Computed values

Pb₄CGe₃ [No. 38] by DFT-PBEsol => DOS near EF (about ±0.2 eV) 0.267 states/eV per atom
NiAs-type PbPt, (10-10)-plane biaxial strain: +0.5% by DFT-PBEsol => DOS near EF (about ±0.2 eV) 0.489 states/eV per atom, mean Fermi velocity ⟨vF⟩ 7.890 10⁵ m/s, strain-induced change in total energy 0.468 meV/atom, mean biaxial stress (tension positive) 0.762 GPa
ordered Hf₀.₅Ti₀.₅N [No. 123], +2% biaxial strain in (001), no Poisson relaxation by PW91 => DOS near EF (about ±0.2 eV) 0.426 states/eV per atom, mean Fermi velocity ⟨vF⟩ 7.127 10⁵ m/s
ZnCd₂CuO₄ [No. 156] by PBE+D3(BJ) => DOS near EF (about ±0.2 eV) 0.467 states/eV per atom, spin polarisation of the electronic states near the Fermi level -58.04 %, highest spin moment of any atom 0.362 μ_B